Task: estimate the optPBE-vdW result for YLuAgO$_{2}$ (yttrium lutetium silver oxide) (I4mm).
Answer: volume 18.0 A^3/atom

Task: estimate the DFT (PBEsol) result for SrTiSb (strontium titanium antimonide) (I4/mmm) (+1% biaxial strain in the (110) plane, other dimensions held).
Answer: average DOS within approximately ±0.2 eV of the Fermi level 1.042 states/eV per atom, E$_{strain}$ 1.759 meV/atom and avg. in-plane stress (+ = tension) 1.027 GPa

In experiments on Mg2SiO4 (forsterite, Pnma) at ambient pressure, the static permittivity is 6.22 (298 K, at 1 MHz).
Q: What does DFT (r2SCAN) give for Mg$_{2}$SiO$_{4}$ (Cmc2$_{1}$) (at 5 GPa)?
A: The static k value is 13.5.

Task: estimate the SCAN+rVV10 result for NaIrF$_{6}$ (sodium iridium fluoride) (R$\bar{3}$).
Answer: net spin moment 0.25 μB/atom

Q: What does DFT (r2SCAN) give for Ga$_{4}$AlAs$_{2}$P$_{3}$ (Imm2)?
A: The lowest q = 0 optical phonon frequency ν$_{opt}$ (minus sign if imaginary) is 71.93 cm⁻¹, the Tr(κ$_{L}$)/3 at 300 K is 37.03 W/(m·K) and the average κ$_{L}$ at 300 K (isotopically pure) is 38.10 W/(m·K).

Q: What does DFT (PBEsol) give for Mo$_{2}$SiP (P4mm)?
A: The lowest q = 0 optical phonon frequency ν$_{opt}$ (minus sign if imaginary) is 204.2 cm⁻¹, the basal-plane ρ$_{e}$-ph at 300 K is 17.06 μΩ·cm, the ρ$_{ph}$(300 K) along c is 14.84 μΩ·cm, the λ$_{ep}$ is 0.346 and the electron mean free path at 300 K is 8.422 nm.

Task: estimate the hybrid DFT (HSE06) result for Sr2MnO3 (Immm).
Answer: average DOS within approximately ±0.4 eV of the Fermi level 0.088 states/eV per atom, spin polarization around the Fermi energy 6.21 % and largest atomic spin magnetic moment 3.307 Bohr magnetons

Task: estimate the DFT (r2SCAN) result for CdZn3Te4 (R3m) (+4.5% uniaxial strain along [11-20]).
Answer: volume 30.7 A^3/atom